{"compound": "CaPbSn2O6", "space_group": "Amm2", "system": "neutral missing O atom (site 2 of 4), 30-atom cell, from the pure elements", "method": "GGA-PBEsol", "formation enthalpy [eV]": 3.11}
{"compound": "BaMnRhP2", "space_group": "I-4m2", "system": "Re substituting for Mn, 1 in 5", "method": "GGA-PBEsol", "substitution energy [eV]": 0.42}
{"compound": "Au2Al", "space_group": "Fm-3m", "method": "DFT-LDA", "density of states within about 0.2 eV of the Fermi energy [states/eV per atom]": 0.336, "average v_F [10⁵ m/s]": 12.96}
{"compound": "ScNi4Cu", "space_group": "F-43m", "system": "neutral missing Ni atom, 24-atom cell", "method": "HSE03", "spin polarization P close to the Fermi level [%]": -26.97, "net spin magnetic moment per cell [μ_B]": 6.568, "maximum local spin moment [μ_B]": 0.755}
{"compound": "Ta3Al2C", "space_group": "P4132", "method": "rSCAN", "remark": "doubtful: it includes the strain energy of another functional's geometry", "formation energy from the elements [eV/atom]": -0.55}
{"compound": "full-Heusler FeCo2Ga", "system": "substitutional Mn on the Fe site, 1 in 8", "method": "PET-OMat-S (machine-learned potential)", "substitution energy [eV]": -0.17}
{"compound": "Sr2TaNb4CO8", "space_group": "Fmm2", "system": "middle pair", "method": "r²SCAN", "remark": "doubtful", "E_int of the pair (< 0 for attraction) [eV]": 0.121}
{"compound": "AsNbO4", "space_group": "P21", "system": "neutral missing As atom, 24-atom cell", "method": "r²SCAN", "net spin magnetic moment per cell [μ_B]": 1, "maximum local spin moment [μ_B]": 0.135}